Relaxed structures from a DFT study of these cases, among others:
- the reaction Zr(OCH3)3* + F* + CH3OH(g) → Zr(OCH3)4* + HF(g) at a top Zr atom (originally bonded to 6 F) on β-ZrF4(-111)
- the reaction Zr(OCH3)4* → Zr vacancy + Zr(OCH3)4(g) at a top Zr atom (originally bonded to 6 F) on β-ZrF4(-111)
- the reaction Zr* + 4 F* → Zr vacancy + ZrF4(g) at a top Zr atom (originally bonded to 6 F) on β-ZrF4(-111)
- the reaction Zr* + 4 F* + 4 CH3OH(g) → Zr vacancy + Zr(OCH3)4(g) + 4 HF(g) at a top Zr atom (originally bonded to 6 F) on β-ZrF4(-111)
- the etch reaction ZrF4(s) + 4 CH3OH(g) → Zr(OCH3)4(g) + 4 HF(g) of bulk ZrF4 (C2/c)
- the reaction Zr(OCH3)3* + F* + Si(CH3)3(OCH3)(g) → Zr(OCH3)4* + SiF(CH3)3(g) at a top Zr atom (originally bonded to 6 F) on β-ZrF4(-111)
- the reaction Zr* + 4 F* + 4 Si(CH3)3(OCH3)(g) → Zr vacancy + Zr(OCH3)4(g) + 4 SiF(CH3)3(g) at a top Zr atom (originally bonded to 6 F) on β-ZrF4(-111)
- a top Zr atom (originally bonded to 6 F) carrying 3 OCH3 (the surface has 3 F fewer) on β-ZrF4(-111)

They can include metastable forms and reference structures, such as a clean host or a free molecule. Learned potentials proposed many of the starting structures, and made any amorphous part.

A slab (C4F104H12O4Zr27), relaxed in r2SCAN+rVV10 with the first 40 atoms held:
151
Lattice="12.5928 0 0 -5.6259 14.2797 0 0 0 30" pbc="T T F"
F 6.562 5.092 6
F 6.148 13.282 6.018
F -0.37 8.184 6.238
F 1.135 10.67 6.421
F 6.27 8.835 6.526
F -0.159 4.394 6.559
F 0.443 13.901 6.705
F 3.51 0.959 6.776
F 0.489 1.557 6.794
F 4.364 11.042 6.801
F -3.847 11.376 6.829
F 8.179 2.036 6.931
F 2.119 6.652 6.933
F -2.265 6.295 7.135
F 5.268 2.695 7.272
Zr 12.093 0.12 7.498
Zr 0.02 9.569 7.461
F -1.667 10.677 7.642
F 10.385 1.208 7.726
Zr 5.885 4.556 7.659
F 4.163 5.598 7.713
Zr 5.387 9.849 7.846
Zr 4.942 0.502 7.925
Zr -1.109 5.087 8.024
F 9.955 3.728 8.215
F 3.912 8.376 8.154
F -2.123 13.208 8.306
F -4.617 13.315 8.34
F 6.993 10.913 8.529
F 7.528 3.866 8.616
F 1.436 8.527 8.563
Zr -3.421 11.593 8.655
F 5.202 13.104 8.728
Zr 8.681 2.07 8.759
F 0.542 6.084 8.799
Zr 2.582 6.747 8.757
F -1.248 8.412 8.835
F 6.688 1.378 8.873
F 6.454 6.139 8.859
F 0.396 10.797 9.154
F 6.271 8.585 9.334
F -0.288 3.61 9.366
F -3.405 9.608 9.415
F 8.816 0.102 9.472
F -0.165 0.949 9.472
F 4.408 10.837 9.543
F 0.063 13.417 9.451
F 4.025 1.567 9.577
F 5.006 3.998 9.556
F 2.639 4.782 9.667
F -1.949 6.079 9.761
F 4.334 6.81 10.079
F 8.294 7.265 10.139
F 10.353 2.15 10.2
F -1.759 11.543 10.164
F 2.162 12.151 10.182
F 1.714 2.515 10.42
Zr -2.412 7.995 10.422
Zr 4.087 12.701 10.399
F -4.248 12.063 10.625
Zr 6.251 7.131 10.724
F 7.932 2.639 10.796
Zr 3.619 3.183 10.766
F 1.874 7.244 10.803
Zr 0.141 11.926 10.827
Zr -0.324 2.302 10.956
F -0.47 7.977 11.117
F 5.979 12.708 11.108
F 6.798 5.159 11.241
F 0.89 9.971 11.422
F 5.575 2.835 11.615
F 5.686 8.98 11.611
F -0.828 4.253 11.713
F -0.545 13.748 11.827
F 0.265 0.463 11.867
F -2.545 9.344 11.864
F 3.821 14.11 11.895
F 4.004 11.325 12.011
F 9.225 4.306 12.131
F 3.501 4.655 12.126
F -2.511 6.714 12.13
F 3.422 1.763 12.241
F 3.167 8.907 12.172
F 5.049 6.674 12.439
F 7.481 7.374 12.414
F -3.125 13.678 12.358
Zr 7.283 3.595 12.493
Zr 1.099 8.208 12.463
F -0.962 11.342 12.495
F 1.44 12.188 12.491
Zr 7.564 12.758 12.525
F 10.927 1.985 12.57
F 0.851 2.747 12.706
F -0.087 6.523 13.054
F 6.314 11.119 13.126
F -3.745 11.171 13.076
Zr -1.735 5.134 13.32
Zr 4.741 9.724 13.267
F 8.221 2.003 13.366
F 2.335 6.744 13.426
Zr 4.124 0.101 13.541
F -0.682 8.876 13.578
F 5.595 13.509 13.573
F 5.522 4.228 13.655
Zr 9.985 0.754 13.919
F 5.385 1.517 13.943
F 7.766 5.157 13.855
F 1.644 9.702 13.904
Zr 4.057 5.72 14.036
Zr -2.08 10.39 13.989
F 9.125 8.747 14.152
F 6.477 8.876 14.239
F -4.689 13.214 14.349
F 2.968 13.464 14.274
F 10.093 3.69 14.381
F 2.756 4.043 14.395
F 4.107 8.206 14.385
F -2.075 12.589 14.401
F 0.292 13.397 14.419
Zr 7.786 7.218 14.5
F 3.692 10.962 14.52
Zr 1.636 11.804 14.539
O -0.081 4.475 14.596
F 9.79 6.352 14.624
O 2.71 1.16 14.767
Zr 1.089 2.683 14.767
O 11.993 1.406 14.903
F 5.889 6.425 14.858
F -0.193 10.965 14.932
H -0.42 6.377 15.409
F 9.43 1.183 15.677
C 0.062 5.431 15.67
H 1.118 5.636 15.849
F -2.538 10.384 15.823
H 4.194 0.192 15.904
F 3.572 5.925 15.863
C 3.358 0.909 16.02
H 5.976 13.927 15.965
C 12.08 0.619 16.115
H 0.529 0.402 16.356
H 3.787 1.826 16.424
F 7.904 7.403 16.37
F 1.912 11.956 16.399
O 1.326 2.963 16.626
H -0.407 5.039 16.573
H 2.671 0.44 16.726
H 11.594 1.15 16.934
H 2.345 4.305 17.797
C 1.683 3.441 17.896
H 2.199 2.655 18.455
H 0.789 3.733 18.451

A slab (C4F104H12O4Zr27), relaxed in r2SCAN+rVV10 with the first 40 atoms held:
151
Lattice="12.5928 0 0 -5.6259 14.2797 0 0 0 30" pbc="T T F"
F 6.562 5.092 6
F 6.148 13.282 6.018
F -0.37 8.184 6.238
F 1.135 10.67 6.421
F 6.27 8.835 6.526
F -0.159 4.394 6.559
F 0.443 13.901 6.705
F 3.51 0.959 6.776
F 0.489 1.557 6.794
F 4.364 11.042 6.801
F -3.847 11.376 6.829
F 8.179 2.036 6.931
F 2.119 6.652 6.933
F -2.265 6.295 7.135
F 5.268 2.695 7.272
Zr 12.093 0.12 7.498
Zr 0.02 9.569 7.461
F -1.667 10.677 7.642
F 10.385 1.208 7.726
Zr 5.885 4.556 7.659
F 4.163 5.598 7.713
Zr 5.387 9.849 7.846
Zr 4.942 0.502 7.925
Zr -1.109 5.087 8.024
F 9.955 3.728 8.215
F 3.912 8.376 8.154
F -2.123 13.208 8.306
F -4.617 13.315 8.34
F 6.993 10.913 8.529
F 7.528 3.866 8.616
F 1.436 8.527 8.563
Zr -3.421 11.593 8.655
F 5.202 13.104 8.728
Zr 8.681 2.07 8.759
F 0.542 6.084 8.799
Zr 2.582 6.747 8.757
F -1.248 8.412 8.835
F 6.688 1.378 8.873
F 6.454 6.139 8.859
F 0.396 10.797 9.154
F -0.233 3.624 9.339
F 6.252 8.571 9.346
F -3.414 9.615 9.398
F 0.088 13.365 9.395
F 8.819 0.09 9.468
F -0.262 0.872 9.494
F 4.843 3.989 9.538
F 4.396 10.797 9.53
F 4.155 1.523 9.658
F 2.522 4.801 9.688
F -1.958 6.082 9.762
F 1.799 2.202 9.931
F 4.311 6.798 10.093
F 8.296 7.262 10.087
F -1.761 11.555 10.183
F 2.161 12.114 10.176
F 10.396 2.174 10.251
Zr 4.09 12.659 10.316
Zr -2.441 8.005 10.395
F -4.303 12.031 10.612
Zr 6.225 7.09 10.738
F 8.015 2.798 10.786
Zr 3.424 3.154 10.782
F 1.859 7.324 10.768
Zr 0.151 11.932 10.816
Zr -0.172 2.328 10.902
F 5.964 12.917 11.105
F -0.516 7.822 11.197
F 6.884 5.169 11.268
F 0.746 9.954 11.426
F 5.569 2.864 11.56
F 5.568 8.988 11.573
F -0.973 4.225 11.699
F 0.552 0.551 11.839
F -2.5 9.396 11.821
F -0.31 13.791 11.776
F 1.314 3.251 11.947
F 3.678 13.935 11.862
F 4.061 11.363 11.956
F 3.51 4.65 12.122
F -2.649 6.724 12.093
F 3.081 9.042 12.157
F -2.925 13.48 12.18
F 3.419 1.642 12.264
F 7.476 7.614 12.328
F 5.064 6.674 12.485
Zr 1.113 8.217 12.459
F -0.98 11.477 12.548
F 1.488 12.097 12.522
Zr -4.989 12.821 12.461
Zr 7.21 3.518 12.575
F 11.145 1.845 12.662
F 9.296 4.02 12.784
F 8.243 1.683 12.979
F -3.781 11.205 13.124
F 6.326 11.233 13.062
F -0.06 6.456 13.237
Zr 4.743 9.798 13.219
Zr -1.706 5.269 13.259
F 2.378 6.795 13.27
Zr -1.482 14.232 13.427
F 5.442 4.247 13.534
F 5.596 1.496 13.633
F 7.573 5.421 13.649
F -0.703 8.877 13.555
F 5.709 13.607 13.556
Zr 9.831 0.612 13.663
F 1.588 9.684 13.96
Zr -2.096 10.388 13.976
F -3.427 8.736 14.09
Zr 4.009 5.752 14.186
F 6.483 9.024 14.206
F -4.5 13.569 14.161
Zr 7.72 7.311 14.419
F 4.055 8.41 14.394
F 3.631 11.062 14.445
F 0.262 13.381 14.386
F 2.887 13.503 14.399
F 3.269 3.814 14.503
F -2.123 12.601 14.458
F 9.684 6.281 14.587
Zr 1.584 11.742 14.566
F -1.114 4.144 14.662
O 7.153 3.065 14.758
F 5.789 6.664 14.865
O 3.628 1.123 15.028
F -0.252 10.951 14.976
Zr 5.092 2.773 15.294
F 10.074 1.383 15.374
H 9.041 3.667 15.382
H 1.668 1.609 15.492
F 2.968 6.309 15.671
C 8.022 3.594 15.761
F -2.614 10.38 15.791
C 2.523 1.111 15.948
O 4.949 4.638 16.044
H 7.688 4.582 16.091
H 2.266 0.083 16.196
F 7.889 7.419 16.303
F 1.866 11.963 16.423
H 8.03 2.919 16.619
H 2.818 1.645 16.856
O 5.533 1.906 16.921
H 5.916 6.044 17.215
C 5.169 5.254 17.306
H 5.135 0.004 17.591
H 6.829 0.519 17.709
H 4.232 5.686 17.662
C 5.793 0.849 17.813
H 5.521 4.502 18.016
H 5.622 1.179 18.84

A slab (C4F104H12O4Zr27), relaxed in r2SCAN+rVV10 with the first 40 atoms held:
151
Lattice="12.5928 0 0 -5.6259 14.2797 0 0 0 30" pbc="T T F"
F 6.562 5.092 6
F 6.148 13.282 6.018
F -0.37 8.184 6.238
F 1.135 10.67 6.421
F 6.27 8.835 6.526
F -0.159 4.394 6.559
F 0.443 13.901 6.705
F 3.51 0.959 6.776
F 0.489 1.557 6.794
F 4.364 11.042 6.801
F -3.847 11.376 6.829
F 8.179 2.036 6.931
F 2.119 6.652 6.933
F -2.265 6.295 7.135
F 5.268 2.695 7.272
Zr 12.093 0.12 7.498
Zr 0.02 9.569 7.461
F -1.667 10.677 7.642
F 10.385 1.208 7.726
Zr 5.885 4.556 7.659
F 4.163 5.598 7.713
Zr 5.387 9.849 7.846
Zr 4.942 0.502 7.925
Zr -1.109 5.087 8.024
F 9.955 3.728 8.215
F 3.912 8.376 8.154
F -2.123 13.208 8.306
F -4.617 13.315 8.34
F 6.993 10.913 8.529
F 7.528 3.866 8.616
F 1.436 8.527 8.563
Zr -3.421 11.593 8.655
F 5.202 13.104 8.728
Zr 8.681 2.07 8.759
F 0.542 6.084 8.799
Zr 2.582 6.747 8.757
F -1.248 8.412 8.835
F 6.688 1.378 8.873
F 6.454 6.139 8.859
F 0.396 10.797 9.154
F 6.254 8.582 9.347
F -0.266 3.608 9.356
F -3.398 9.611 9.422
F 0.064 13.421 9.448
F 8.812 0.102 9.466
F -0.161 0.939 9.477
F 4.412 10.838 9.542
F 4.035 1.562 9.6
F 5.001 3.998 9.572
F 2.652 4.79 9.719
F -1.952 6.08 9.757
F 10.36 2.16 10.149
F 4.332 6.806 10.076
F 8.289 7.281 10.159
F -1.758 11.551 10.164
F 2.162 12.152 10.171
F 1.733 2.492 10.412
Zr -2.405 7.993 10.426
Zr 4.085 12.706 10.39
F -4.254 12.056 10.616
Zr 6.242 7.119 10.735
F 7.947 2.632 10.818
Zr 3.624 3.175 10.793
F 1.878 7.259 10.787
Zr 0.146 11.931 10.822
Zr -0.324 2.305 10.947
F -0.459 8 11.115
F 5.979 12.73 11.111
F 6.816 5.147 11.228
F 0.915 9.989 11.413
F 5.576 2.813 11.628
F 5.699 8.956 11.637
F -0.833 4.261 11.696
F -0.545 13.756 11.826
F 0.27 0.479 11.883
F -2.542 9.339 11.875
F 3.803 14.096 11.892
F 4.004 11.343 11.995
F -2.484 6.712 12.125
F 3.182 8.927 12.15
F 9.237 4.318 12.18
F 3.412 1.747 12.29
F 3.379 4.548 12.263
F -3.121 13.659 12.34
F 5.01 6.615 12.437
F 7.464 7.322 12.431
F 10.851 1.98 12.476
Zr 7.299 3.608 12.505
Zr 1.124 8.229 12.454
F -0.949 11.331 12.484
F 1.444 12.218 12.489
Zr -5.02 12.761 12.516
F 0.868 2.783 12.672
F -0.061 6.54 13.049
F 6.326 11.13 13.117
F -3.747 11.157 13.065
Zr -1.681 5.147 13.331
Zr 4.744 9.765 13.259
F 8.227 2.031 13.44
F 2.367 6.761 13.38
Zr 4.119 0.077 13.546
F 5.579 4.228 13.615
F -0.659 8.88 13.574
F 5.59 13.519 13.583
Zr 10.007 0.756 13.903
F 7.782 5.157 13.909
F 1.664 9.729 13.89
F 5.322 1.514 14.041
Zr -2.076 10.375 13.974
Zr 4.034 5.708 14.086
F 9.132 8.726 14.156
F 6.502 8.865 14.237
F -4.715 13.192 14.348
F 2.928 13.552 14.28
F 10.196 3.689 14.407
F 4.106 8.333 14.406
F -2.084 12.549 14.364
F 0.261 13.403 14.417
O 0.041 4.486 14.549
Zr 7.785 7.212 14.514
F 3.688 11.044 14.492
Zr 1.639 11.823 14.535
F -0.537 1.504 14.579
F 9.822 6.351 14.615
Zr 1.2 2.679 14.72
O 2.641 1.022 14.798
O 3.023 3.913 14.794
F 5.853 6.419 14.886
F -0.181 10.969 14.922
H -0.24 6.368 15.416
F 9.73 1.118 15.735
H 4.324 2.605 15.75
C 0.067 5.357 15.7
F 3.386 6.283 15.786
F -2.527 10.373 15.81
C 3.879 3.583 15.909
H 4.712 4.295 15.998
C 2.869 0.377 16.074
H 1.083 5.431 16.092
H -1.737 14.243 16.118
H -3.464 13.84 16.204
F 7.911 7.332 16.389
F 1.908 12.005 16.392
H -0.609 4.979 16.47
O 0.907 2.627 16.595
H 3.32 3.638 16.844
H 2.784 1.107 16.876
H 11.645 2.093 17.302
C 0.042 2.362 17.677
H 0.44 1.534 18.268
H -0.031 3.246 18.315

A slab (C4F104H12O4Zr27), relaxed in r2SCAN+rVV10 with the first 40 atoms held:
151
Lattice="12.5928 0 0 -5.6259 14.2797 0 0 0 30" pbc="T T F"
F 6.562 5.092 6
F 6.148 13.282 6.018
F -0.37 8.184 6.238
F 1.135 10.67 6.421
F 6.27 8.835 6.526
F -0.159 4.394 6.559
F 0.443 13.901 6.705
F 3.51 0.959 6.776
F 0.489 1.557 6.794
F 4.364 11.042 6.801
F -3.847 11.376 6.829
F 8.179 2.036 6.931
F 2.119 6.652 6.933
F -2.265 6.295 7.135
F 5.268 2.695 7.272
Zr 12.093 0.12 7.498
Zr 0.02 9.569 7.461
F -1.667 10.677 7.642
F 10.385 1.208 7.726
Zr 5.885 4.556 7.659
F 4.163 5.598 7.713
Zr 5.387 9.849 7.846
Zr 4.942 0.502 7.925
Zr -1.109 5.087 8.024
F 9.955 3.728 8.215
F 3.912 8.376 8.154
F -2.123 13.208 8.306
F -4.617 13.315 8.34
F 6.993 10.913 8.529
F 7.528 3.866 8.616
F 1.436 8.527 8.563
Zr -3.421 11.593 8.655
F 5.202 13.104 8.728
Zr 8.681 2.07 8.759
F 0.542 6.084 8.799
Zr 2.582 6.747 8.757
F -1.248 8.412 8.835
F 6.688 1.378 8.873
F 6.454 6.139 8.859
F 0.396 10.797 9.154
F -0.219 3.602 9.315
F 8.818 0.094 9.441
F 6.235 8.597 9.359
F -3.407 9.619 9.403
F 0.067 13.394 9.445
F -0.288 0.846 9.52
F 4.399 10.832 9.528
F 4.861 3.96 9.567
F 4.141 1.505 9.659
F 2.532 4.78 9.69
F -1.966 6.073 9.763
F 1.781 2.139 9.908
F 4.313 6.802 10.088
F 8.285 7.302 10.099
F 10.399 2.202 10.23
F -1.769 11.555 10.181
F 2.156 12.142 10.177
Zr 4.079 12.69 10.337
Zr -2.426 8.003 10.394
F -4.311 12.051 10.602
Zr 6.214 7.129 10.741
F 8.014 2.655 10.785
Zr 3.394 3.105 10.769
F 1.879 7.319 10.757
Zr 0.147 11.92 10.832
Zr -0.176 2.323 10.898
F 5.937 12.959 11.143
F 6.921 5.171 11.165
F -0.494 7.849 11.192
F 0.866 9.938 11.402
F 5.612 2.717 11.577
F 5.639 8.983 11.632
F -0.889 4.224 11.683
F -2.518 9.368 11.834
F 0.486 0.59 11.922
F 1.384 3.268 11.88
F -0.434 13.713 11.865
F 3.596 14.067 11.854
F 4.051 11.397 11.952
F 3.624 4.595 12.111
F -2.621 6.743 12.086
F 3.16 9.012 12.18
F 3.421 1.64 12.291
F -3.027 13.548 12.284
Zr 7.207 3.602 12.413
F 7.481 7.444 12.366
F 9.308 4.119 12.511
F 5.089 6.603 12.465
Zr 1.157 8.204 12.471
F -0.93 11.307 12.504
F 1.477 12.147 12.524
Zr -5.004 12.807 12.475
F 11.042 1.897 12.642
F -3.797 11.152 13.061
F 6.297 11.257 13.113
Zr -1.698 5.263 13.225
F -0.028 6.408 13.205
F 2.443 6.801 13.25
Zr 4.742 9.822 13.269
F 8.067 1.996 13.42
F 5.62 4.119 13.54
Zr 4.085 0.009 13.556
F -0.677 8.824 13.564
F 5.585 13.663 13.593
Zr 9.761 0.683 13.694
F 7.653 5.256 13.792
F 1.608 9.707 13.93
Zr -2.11 10.329 13.941
Zr 4.069 5.538 14.142
F 9.143 8.682 14.088
F 5.144 1.656 14.195
F 6.51 8.964 14.185
F -2.101 12.476 14.341
F -4.663 13.361 14.259
F 3.098 3.718 14.371
F 3.607 11.164 14.412
F 0.221 13.422 14.417
F 2.798 13.596 14.391
Zr 7.717 7.243 14.461
F -1.183 4.07 14.601
F 9.722 6.267 14.577
F 4.061 8.587 14.554
Zr 1.553 11.765 14.565
F 5.777 6.601 14.833
F -0.248 10.929 14.969
O 3.129 0.649 15.247
F 10.071 1.43 15.402
F 3.03 6.222 15.582
F -2.623 10.343 15.762
O 4.894 4.459 15.891
Zr 4.047 2.549 15.966
H -3.192 13.199 16.164
F 7.891 7.371 16.335
C -3.179 14.27 16.339
H 1.43 0.371 16.397
F 1.865 11.982 16.415
H 7.339 1.33 16.671
H 1.223 4.467 16.902
H 0.533 2.833 16.998
H 6.359 5.365 17.047
O 5.357 1.721 17.091
O 2.586 2.943 17.128
C 5.304 5.092 17.105
H 2.98 0.211 17.265
H 4.704 5.987 17.275
C 6.574 1.104 17.421
C 1.316 3.49 17.385
H 6.446 0.02 17.471
H 5.162 4.405 17.943
H 6.923 1.46 18.394
H 1.177 3.608 18.462
